Simulation summary

bulk diffusion of C in Ru by RPBE+D4 (remark: the same calculation in r2SCAN missed its lab check) -> excess energy of C on a substitutional site over the most favorable C configuration there 2.34 eV, energy of the C interstitial relative to the lowest-energy C configuration there 0.00 eV
C diffusion along the coherent interface of Rh(111) with Ru(0001), near-coincidence match 1:1, rotated through 0°, Ru layer strained in plane by -0.6% and -0.6% by DFT-PBEsol (remark: the same calculation in r2SCAN missed its lab check; an idealized interface) -> excess energy of C on a substitutional site over the most favorable C configuration there 1.57 eV, energy of the C interstitial relative to the lowest-energy C configuration there 0.00 eV